Computed values

non-crystalline In–Ga–Zn oxide with [In]:[Ga]:[Zn] = 1:3:6, Zn atom (bonded to 5 O; to 4 O without the defect; 3.00 Å from the defect) at an O vacancy (charge 0; the missing O was bonded to 2 Ga and 1 Zn; nearest metals Ga at 1.3 Å, Ga at 1.3 Å, Zn at 3.0 Å, Zn at 3.0 Å and Zn at 3.5 Å)
functional: HSE06 on r2SCAN geometries
remark: such values missed their lab check; a learned potential made the glass; includes a lasting rearrangement of the glass
⁶⁷Zn quadrupolar coupling constant C_Q: 18.1 MHz

MoO2(CH3)I* + H* → MoO2I* + CH4* on Mo(110)
functional: harmonic transition-state theory on optB88-vdW//rev-vdW-DF2
remark: the same calculation in rev-vdW-DF2 missed its lab check on barriers; a bond is so stretched that an adsorbate may be little more than its pieces; the saddle is only one stage's, and another may be higher; DFT didn't follow the whole path
log10(k_rev/s⁻¹) at 300 °C, per site at unit coverages: 6.0

the gas-phase dissociative ionization e⁻ + BClBr2 → BClBr⁺ + Br + 2 e⁻
functional: CCSD(T)//ωB97X-D3(BJ)
remark: not checked against measurements
thermochemical threshold at 0 K: 11.43 eV

indium gallium zinc oxide (space group P2/m), (V_In + Ga_Zn) complex, Ga and Zn ordered in rows, charge -1, spin 1/2, on the In site with 6 O at a mean 2.19 Å, about Cs symmetry, nucleus: Zn with 5 O at 1.96 to 2.22 Å, 2.02 Å from the atom with the most spin
functional: HSE06
zinc-67 nuclear quadrupole coupling constant (NQCC): -8.30 MHz
η_EFG: 0.51
spin-up minus spin-down electron count in the atom's Voronoi cell: 0.006 electrons
PAW-sphere s spin population of the atom: -0.004 electrons
spin-up minus spin-down p occupation in the atom's PAW sphere: -0.004 electrons
integrated d spin density inside the atomic PAW sphere: 0.014 electrons

amorphous HfO2 with 6.7 OH per nm², tetrakis(ethylmethylamido)hafnium adsorbed on a full inhibitor layer of (dimethylamino)trimethylsilane (bound by SiMe3(NMe2) + H* → SiC3H9* + C2H7N; 2.5 per nm²), 1.19 nm² cell, gas at 10 Pa
functional: transition-state theory on rev-vdW-DF2//r2SCAN+rVV10
remark: not checked against measurements; one patch of a glass that a learned potential made; with estimated vibrations
lg θeq for molecular adsorption at 250 °C, with no reactions considered: -9.7

S adsorbed on clean Ni(100), coverage 12.5 nm⁻², removal of one surface atom as Ni(g), 0.96 nm² supercell
functional: RPBE//r2SCAN+rVV10
remark: not checked against measurements; a rebuilt layer, which a real surface needn't reach; an upper bound; its electronic state is in doubt; this coverage is unstable against its neighbours, or a lower structure was missed
energy of removal at the most favourable site found, using surface ligands where any are needed: 4.52 eV

NiCp adsorbed on Al/Ni-terminated NiAl(110)
functional: rev-vdW-DF2
adsorbate net charge from Bader charge analysis: -0.62 e
ΔΦ (after minus before adsorption) at one adsorbate per 0.94 nm²: -0.50 eV
highest-frequency harmonic mode of the adsorbate: 3152 cm^-1

gas-phase ion-pair formation e⁻ + WCp(CO) → WCp⁻ + CO⁺ + e⁻
functional: r2SCAN-D4//ωB97X-D3(BJ)
remark: not checked against measurements; a ground state's spin is unsure
thermochemical threshold at 0 K: 15.75 eV